Computed values

In2ZnCsP3 (Ama2), temperature: 300 by HSE → c-axis lattice thermal conductivity at 300 K from the Boltzmann transport equation with HSE06 2.08 W/m·K
Be2SeS (P3m1), temperature: 300 by HSE → c-axis lattice thermal conductivity at 300 K from the Boltzmann transport equation with HSE06 55.75 W/m·K
SiP2 (Pnma), temperature: 300 by HSE → c-axis lattice thermal conductivity at 300 K from the Boltzmann transport equation with HSE06 22.46 W/m·K
SnBaF6 (R-3), temperature: 300 by HSE → c-axis lattice thermal conductivity at 300 K from the Boltzmann transport equation with HSE06 1.09 W/m·K
K2TaSbO6 (Fm-3m), temperature: 300 by HSE → c-axis lattice thermal conductivity at 300 K from the Boltzmann transport equation with HSE06 18.68 W/m·K
HgZnTe2 (I-42d), temperature: 300 by HSE → c-axis lattice thermal conductivity at 300 K from the Boltzmann transport equation with HSE06 1.69 W/m·K
Rb2WO6Te (P2_13), temperature: 300 by HSE → c-axis lattice thermal conductivity at 300 K from the Boltzmann transport equation with HSE06 0.67 W/m·K
Ta6Al2O11 (P-3m1), temperature: 300 by HSE → c-axis lattice thermal conductivity at 300 K from the Boltzmann transport equation with HSE06 18.16 W/m·K